formula	space group	case	theory	remark	result
diamond cubic elemental silicon	Fd-3m, cubic	oxygen interstitial defect neighboring a fluorine interstitial defect, μ_tot(q = 0) = 1 μB, μ_tot(q = -1) = 0 μB, q = -1 in a metastable atomic configuration	r2SCAN	one charge is never the lowest (negative U); one charge would lose its carrier to a band; such values missed their lab check	relaxation energy (charge 0, from the geometry of charge -1) 0.12 eV; Huang Rhys factor (charge 0, from the geometry of charge -1) 5.5; effective phonon energy (charge 0, along the 0/-1 configuration coordinate) 22 meV; relaxation energy (charge -1, from the geometry of charge 0) 0.08 eV; Huang Rhys factor (charge -1, from the geometry of charge 0) 3.6; effective phonon energy (charge -1, along the 0/-1 configuration coordinate) 21 meV
hexagonal lanthanum sesquioxide	-	chromium replacing lanthanum, overall spin moment 5 μB when the defect charge is -2, 4 μB when it is -3	HSE06	one charge is never the lowest (negative U); the spin is unsure; it has rearranged away from the named sites; from an extrapolated curve; such values missed their lab check	relaxation energy (charge -3, from the geometry of charge -2) 0.98 eV; Huang Rhys factor (charge -3, from the geometry of charge -2) 56
alpha-Al2O3	R-3c	N on O's site next to a vacancy of O, net spin 0 μB at charge +1 and 1 μB at charge 0	DD-r2SCAN	such values missed their lab check	relaxation energy (charge +1, from the geometry of charge 0) 1.59 eV; Huang Rhys factor (charge +1, from the geometry of charge 0) 26; effective phonon energy (charge +1, along the +1/0 configuration coordinate) 54 meV; relaxation energy (charge 0, from the geometry of charge +1) 1.58 eV; Huang Rhys factor (charge 0, from the geometry of charge +1) 26; effective phonon energy (charge 0, along the +1/0 configuration coordinate) 53 meV
beta-trisilicon tetranitride	-	nitrogen vacancy neighboring oxygen replacing nitrogen, at N sites with 3 Si neighbors (average 1.73 Å) and 3 Si neighbors (average 1.74 Å), spin moment 0 μB in the +2 charge state and 1 μB in the +1 charge state, with the +2 charge state in a metastable structure	HSE06	one charge is never the lowest (negative U); the pair isn't bound at some charges; such values missed their lab check	relaxation energy (charge +2, from the geometry of charge +1) 1.42 eV; Huang Rhys factor (charge +2, from the geometry of charge +1) 35; effective phonon energy (charge +2, along the +2/+1 configuration coordinate) 36 meV; relaxation energy (charge +1, from the geometry of charge +2) 1.77 eV; Huang Rhys factor (charge +1, from the geometry of charge +2) 38; effective phonon energy (charge +1, along the +2/+1 configuration coordinate) 43 meV
InGaZnO4	P2/m	Hf on In's site next to interstitial F, with its cations ordered, on the In site with 6 O neighbours at a mean 2.19 Å, net spin 1 μB at charge +1 and 0 μB at charge 0, in a metastable form at charge 0	DD-r2SCAN	such values missed their lab check	relaxation energy (charge +1, from the geometry of charge 0) 1.56 eV; Huang Rhys factor (charge +1, from the geometry of charge 0) 50; effective phonon energy (charge +1, along the +1/0 configuration coordinate) 28 meV; relaxation energy (charge 0, from the geometry of charge +1) 1.75 eV; Huang Rhys factor (charge 0, from the geometry of charge +1) 53; effective phonon energy (charge 0, along the +1/0 configuration coordinate) 30 meV
wurtzite gallium mononitride	P6_3mc, hexagonal	nitrogen vacancy neighboring oxygen replacing nitrogen, overall spin moment 1 μB when the defect charge is +1, 0 μB when it is 0	HISS	such values missed their lab check	relaxation energy (charge +1, from the geometry of charge 0) 0.87 eV; Huang Rhys factor (charge +1, from the geometry of charge 0) 30; effective phonon energy (charge +1, along the +1/0 configuration coordinate) 25 meV; relaxation energy (charge 0, from the geometry of charge +1) 0.84 eV; Huang Rhys factor (charge 0, from the geometry of charge +1) 27; effective phonon energy (charge 0, along the +1/0 configuration coordinate) 27 meV
rutile tin(IV) oxide	P4_2/mnm, tetragonal	carbon replacing oxygen, net moment 0 μB in the +4 state and 1 μB in the +3 state, metastable atomic configuration in the +4 and +3 states	HISS	it has rearranged away from the named sites; one charge is never the lowest (negative U); the same atoms are lower as another defect; an unsure charge correction; from an extrapolated curve; such values missed their lab check	relaxation energy (charge +3, from the geometry of charge +4) 1.40 eV; Huang Rhys factor (charge +3, from the geometry of charge +4) 38
wurtzite aluminium nitride	-	platinum replacing aluminum, overall spin moment 3 μB when the defect charge is 0, 2 μB when it is -1	r2SCAN	such values missed their lab check	relaxation energy (charge 0, from the geometry of charge -1) 0.65 eV; Huang Rhys factor (charge 0, from the geometry of charge -1) 25; effective phonon energy (charge 0, along the 0/-1 configuration coordinate) 19 meV; relaxation energy (charge -1, from the geometry of charge 0) 0.60 eV; Huang Rhys factor (charge -1, from the geometry of charge 0) 22; effective phonon energy (charge -1, along the 0/-1 configuration coordinate) 19 meV
cubic gallium monoarsenide	-	gold interstitial defect, μ_tot(q = 0) = 1 μB, μ_tot(q = -1) = 0 μB, q = -1 in a metastable atomic configuration	HSE06	one charge is never the lowest (negative U); such values missed their lab check	relaxation energy (charge 0, from the geometry of charge -1) 0.30 eV; Huang Rhys factor (charge 0, from the geometry of charge -1) 38; effective phonon energy (charge 0, along the 0/-1 configuration coordinate) 8 meV; relaxation energy (charge -1, from the geometry of charge 0) 0.37 eV; Huang Rhys factor (charge -1, from the geometry of charge 0) 45; effective phonon energy (charge -1, along the 0/-1 configuration coordinate) 8 meV
zincite (zinc monoxide)	-	phosphorus replacing oxygen, overall spin moment 1 μB when the defect charge is 0, 0 μB when it is -1	HSE06	such values missed their lab check	relaxation energy (charge 0, from the geometry of charge -1) 0.62 eV; Huang Rhys factor (charge 0, from the geometry of charge -1) 21; effective phonon energy (charge 0, along the 0/-1 configuration coordinate) 23 meV; relaxation energy (charge -1, from the geometry of charge 0) 0.64 eV; Huang Rhys factor (charge -1, from the geometry of charge 0) 21; effective phonon energy (charge -1, along the 0/-1 configuration coordinate) 24 meV
rutile germanium(IV) oxide	P4_2/mnm, tetragonal	copper replacing germanium, overall spin moment 3 μB when the defect charge is 0, 2 μB when it is -1	HSE06	from an extrapolated curve; such values missed their lab check	relaxation energy (charge 0, from the geometry of charge -1) 0.93 eV; Huang Rhys factor (charge 0, from the geometry of charge -1) 20
monoclinic hafnium(IV) oxide	P2_1/c, monoclinic	oxygen vacancy neighboring calcium replacing hafnium, O site with Hf coordination number 3 and average bond distance 2.08 Å, supercell moment 0 μB for charge +2, 1 μB for charge +1, metastable atomic arrangement for charge +1	DD-r2SCAN	one charge is never the lowest (negative U); such values missed their lab check	relaxation energy (charge +2, from the geometry of charge +1) 1.23 eV; Huang Rhys factor (charge +2, from the geometry of charge +1) 40; effective phonon energy (charge +2, along the +2/+1 configuration coordinate) 26 meV; relaxation energy (charge +1, from the geometry of charge +2) 1.18 eV; Huang Rhys factor (charge +1, from the geometry of charge +2) 38; effective phonon energy (charge +1, along the +2/+1 configuration coordinate) 26 meV
4H-carborundum	P6_3mc, hexagonal	hydrogen interstitial defect neighboring aluminum replacing silicon, quasi-cubic Si site, spin moment 1 μB in charge state -1 and 0 μB in charge state -2	HISS	one charge is never the lowest (negative U); the pair isn't bound at some charges; such values missed their lab check	relaxation energy (charge -1, from the geometry of charge -2) 0.79 eV; Huang Rhys factor (charge -1, from the geometry of charge -2) 11; effective phonon energy (charge -1, along the -1/-2 configuration coordinate) 67 meV; relaxation energy (charge -2, from the geometry of charge -1) 0.94 eV; Huang Rhys factor (charge -2, from the geometry of charge -1) 12; effective phonon energy (charge -2, along the -1/-2 configuration coordinate) 78 meV
beta-gallium sesquioxide	C2/m, monoclinic	molybdenum replacing gallium, on Ga bonded to 6 O at 2.00 Å on average, magnetization 1 μB per cell at charge +2 and 2 μB per cell at charge +1	r2SCAN	such values missed their lab check	relaxation energy (charge +2, from the geometry of charge +1) 0.90 eV; Huang Rhys factor (charge +2, from the geometry of charge +1) 18; effective phonon energy (charge +2, along the +2/+1 configuration coordinate) 43 meV; relaxation energy (charge +1, from the geometry of charge +2) 0.92 eV; Huang Rhys factor (charge +1, from the geometry of charge +2) 18; effective phonon energy (charge +1, along the +2/+1 configuration coordinate) 43 meV
carbon	Fd-3m, cubic	substitutional rhenium atom, overall spin moment 1 μB when the defect charge is 0, 0 μB when it is -1	HSE06	such values missed their lab check	relaxation energy (charge 0, from the geometry of charge -1) 0.03 eV; Huang Rhys factor (charge 0, from the geometry of charge -1) 0.36; effective phonon energy (charge 0, along the 0/-1 configuration coordinate) 86 meV; relaxation energy (charge -1, from the geometry of charge 0) 0.03 eV; Huang Rhys factor (charge -1, from the geometry of charge 0) 0.37; effective phonon energy (charge -1, along the 0/-1 configuration coordinate) 88 meV
zinc-blende GeSi	-	palladium replacing silicon	HSE06	unreliable, as a larger cell changes the relaxation energy greatly	relaxation energy (hole capture at charge -1) 0.17 eV
anatase (titanium(IV) oxide)	-	nickel replacing titanium, overall spin moment 1 μB when the defect charge is +1, 0 μB when it is 0	r2SCAN	the same atoms are lower as another defect; from an extrapolated curve; such values missed their lab check	relaxation energy (charge +1, from the geometry of charge 0) 0.80 eV; Huang Rhys factor (charge +1, from the geometry of charge 0) 20
monoclinic zirconium(IV) oxide	P2_1/c, monoclinic	arsenic replacing oxygen, on O bonded to 3 Zr at 2.09 Å on average, magnetization 0 μB per cell at charge +7 and 1 μB per cell at charge +6	r2SCAN	it has rearranged away from the named sites; one charge is never the lowest (negative U); an unsure charge correction; such values missed their lab check	relaxation energy (charge +7, from the geometry of charge +6) 1.91 eV; Huang Rhys factor (charge +7, from the geometry of charge +6) 55; effective phonon energy (charge +7, along the +7/+6 configuration coordinate) 32 meV; relaxation energy (charge +6, from the geometry of charge +7) 1.98 eV; Huang Rhys factor (charge +6, from the geometry of charge +7) 65; effective phonon energy (charge +6, along the +7/+6 configuration coordinate) 28 meV
cubic yttrium sesquioxide	Ia-3, cubic	chlorine replacing oxygen, overall spin moment 0 μB when the defect charge is +1, 1 μB when it is 0	HSE06	such values missed their lab check	relaxation energy (charge +1, from the geometry of charge 0) 1.31 eV; Huang Rhys factor (charge +1, from the geometry of charge 0) 35; effective phonon energy (charge +1, along the +1/0 configuration coordinate) 33 meV; effective phonon energy (charge 0, along the +1/0 configuration coordinate) 34 meV
zinc-blende indium monophosphide	F-43m, cubic	indium on the phosphorus site, overall spin moment 0 μB when the defect charge is +4, 1 μB when it is +3	HSE06	one charge is never the lowest (negative U); such values missed their lab check	relaxation energy (charge +4, from the geometry of charge +3) 0.53 eV; Huang Rhys factor (charge +4, from the geometry of charge +3) 48; effective phonon energy (charge +4, along the +4/+3 configuration coordinate) 11 meV; relaxation energy (charge +3, from the geometry of charge +4) 0.48 eV; Huang Rhys factor (charge +3, from the geometry of charge +4) 52; effective phonon energy (charge +3, along the +4/+3 configuration coordinate) 9 meV
zinc-blende ZnS	-	sulfur on the zinc site, overall spin moment 0 μB when the defect charge is 0, 1 μB when it is -1	HSE06	such values missed their lab check	relaxation energy (charge 0, from the geometry of charge -1) 0.96 eV; relaxation energy (charge -1, from the geometry of charge 0) 1.24 eV
quartz (silicon(IV) oxide)	P3_221, trigonal	fluorine replacing oxygen neighboring carbon replacing oxygen, overall spin moment 0 μB when the defect charge is +1, 1 μB when it is 0	HISS	such values missed their lab check	relaxation energy (charge +1, from the geometry of charge 0) 1.21 eV; Huang Rhys factor (charge +1, from the geometry of charge 0) 26; effective phonon energy (charge +1, along the +1/0 configuration coordinate) 37 meV; relaxation energy (charge 0, from the geometry of charge +1) 1.35 eV; Huang Rhys factor (charge 0, from the geometry of charge +1) 27; effective phonon energy (charge 0, along the +1/0 configuration coordinate) 42 meV